Crystal & Case & Method & Remark & Result \\
\hline
first transition state in the aqueous cleavage of the Si-C bond of Si(OH)2-CH2 in the ring Si(OH)2CH2(SiH2CH2) (a cluster model of SiC or SiCO) by F⁻ & 3 further explicit waters, etchant at 1 mol/L, associative path; at this point: Si-F forms & B3LYP-D4/C-PCM & - & Si(central)–C(leaving) bond length 1.897 Å; absolute value of the imaginary frequency 145 cm-1; bond-forming Si–F distance 2.186 Å; angle between the incoming and leaving groups at the reaction center 88 ° \\
transition state of the gas-phase reaction Hf(CH3)2Cp2 + Si(NH2)4 → Hf(CH3)2(NH2)Cp + Si(NH2)3(cyclo[CHCHCHCHCH]) & singlet path; second reactant: a molecular model of an amino group; surface modeled: silicon nitride & ωB97X-D3(BJ) & another of the model's groups binds in the highest saddle, which may lie too low & r(Si–C) for the bond being formed 2.36 Å; Mayer bond order between the bond-forming Si and C atoms 0.45 \\
intermediate of the gas-phase reaction Ru(cyclo[CHCHCHCHN])(EtCp) + Si(OH)3(Si(OH)3) → Ru(cyclo[CHCHCHCHN])(Si(OH)3) + Si(OH)3(cyclo[C(CH2CH3)CHCHCHCH]) & singlet, whose only reacting bonds are the old Ru-C and the new Ru-Si; second reactant: a molecular model of an oxygen vacancy, which is an Si-Si bond; surface modeled: silica & ωB97X-D3(BJ) & - & r(Si–C) for the bond made in the reaction 3.25 Å; Mayer bond index of the Si-C bond that the reaction creates 0.04 \\
intermediate in the aqueous cleavage of the Si-C bond of Si(OSiH3)2(OH)-CH3 (a cluster model of a low-k organosilicate) by two HF & 3 further explicit waters, etchant at 1 mol/L, its parts already together, associative path; at this point: adduct & B3LYP-D4/C-PCM & - & Si(central)–C(leaving) bond length 1.865 Å; interatomic distance between Si and F in the new bond 1.745 Å; angle subtended at the central atom by the added group and the leaving group 95 ° \\
transition state of the gas-phase reaction MoH2Cp2 + Si(NH2)4 → MoH2(NH2)Cp + Si(NH2)3(cyclo[CHCHCHCHCH]) & singlet path; second reactant: a molecular model of an amino group; surface modeled: silicon nitride & ωB97X-D3(BJ) & another of the model's groups binds in the highest saddle, which may lie too low & r(Si–C) for the bond being formed 2.08 Å; Mayer bond order between the bond-forming Si and C atoms 0.74 \\
transition state for the gas-phase ligand-exchange reaction SiHCl(CH$_{3}$)$_{2}$ + AlH$_{3}$ → SiH$_{2}$ClCH$_{3}$ + AlH$_{2}$(CH$_{3}$) & singlet path & ωB97X-D3(BJ) & - & breaking Si–C bond length 2.15 Å; Mayer bond order of the scissile silicon–carbon bond 0.64; breaking Al–H bond length 1.65 Å; Mayer bond order of the scissile aluminum–hydrogen bond 0.48; r(Si–H) for the bond being formed 1.69 Å; Mayer bond order between the bond-forming Si and H atoms 0.42 \\